ZnMgBr$_2$I$_2$ [Pmm2] | MACE-MPA-0+D3(BJ) (machine-learned potential) | volume 33.0 Å³ per atom
monoclinic silver antimony sulfide [C2/c], +1.5% uniaxial strain along [001] | PBE0@PBE | computed smallest direct gap 2.975 eV; vs experiment: unstrained AgSbS2 (miargyrite, C2/c): band gap 1.7 eV
CdZnTe$_2$ [R3m], +2% biaxial strain in the (0001) plane, other dimensions held | bond-order (force field) (remark: without LO-TO splitting) | highest zone-center phonon 217 cm⁻¹
Co$_{10}$B$_4$CTe [I422], -3% biaxial strain in the (001) plane | MACE-MPA-0 (machine-learned potential) | energy relative to the unstrained cell 19.41 meV/atom | mean in-plane stress, positive in tension -11.36 GPa
CaRh$_2$ [Fd$\bar{3}$m], at 2.5 GPa | GGA-PBEsol | volume 16.9 Å³ per atom
Sr$_3$ZrTi$_2$O$_9$ [P$\bar{3}$m1] | WC | elastic constant C13 111.2 GPa | elastic constant C33 302.6 GPa | elastic constant C44 119.2 GPa
Mn$_2$GaSn$_2$ [Cmce] | GGA-PBE | magnetic moment 0.96 μB per atom
PbBi$_2$Se$_4$, 2D sheet, +1% uniaxial strain in its plane, at right angles to a shortest lattice vector | HSE06@PBE | computed smallest direct gap 1.538 eV